Computed values

Q: What does HSE12s give for tetragonal Li₂Cu (#139) (using the Ag₂Cu cell parameters)?
A: The calculated band-gap energy is 0.0 eV.

Task: estimate the r²SCAN result for tetragonal HfSb₂ (#139).
Answer: unit cell dimension a 3.791 angstrom, cell parameter along the c axis 9.501 angstrom, ρ 10.27 g/cm³ and ⟨dNN⟩ 3.040 angstrom

Q: What does GLLB-SC give for trigonal MgZn₂S₃ (#156)?
A: The calculated Eg^dir is 4.017 eV.

Task: estimate the vdW-DF3-opt1 result for rhombohedral Pt₂Cu₃ (#166).
Answer: volume per atom 13 Å3/atom

Task: estimate the GFN1-xTB (tight binding) result for tetragonal GeSi₂ (#119) (ε_biax = -1% in the (001) plane).
Answer: strain energy Es 1.777 meV per atom and average in-plane stress (tensile positive) -1.261 GPa

Q: What does r²SCAN+rVV10 give for hexagonal Zr₄C₂SbP (#187)?
A: The volume per atom is 17 Å3/atom.

Q: What does r²SCAN give for monoclinic KRbLaYTe₄ (#10)?
A: The unit cell dimension a is 8.009 angstrom, the b is 4.623 angstrom, the cell parameter along the c axis is 8.781 angstrom, the ρ is 4.626 g/cm³, the ⟨dNN⟩ is 3.269 angstrom and the lattice angle β of the conventional cell is 107.7 deg.

Q: What does PET-OMat-S (machine-learned potential) give for Ni2Ga2Pb (P-3m1)?
A: The elastic stiffness coefficient c44 is 28.89 GPa, the isotropic Poisson ratio (VRH) is 0.383, the longitudinal acoustic velocity (polycrystalline average) is 3.663 km s⁻¹, the shear sound speed (polycrystalline) is 1.595 km s⁻¹ and the θD from the mean sound velocity is 209.8 K.

Q: What does SCAN give for hexagonal TaMoC₂ (#174)?
A: The formation energy is 0.0 eV/atom.

Q: What does r²SCAN give for LuTaSe4 (P2/c) (-3% uniaxial strain along [010], other dimensions held)?
A: The lowest ω_opt(Γ) (< 0 if imaginary) is 54.44 cm⁻¹.

Task: estimate the PBEsol+DMFT result for tetragonal Y₂FeNi (#123).
Answer: calculated band-gap energy 0.0 eV

Task: estimate the HSE06 result for orthorhombic Ca₂SiO₄ (#70) (remark: doubtful).
Answer: hole effective mass mh* harmonically averaged over directions 1.613 mₑ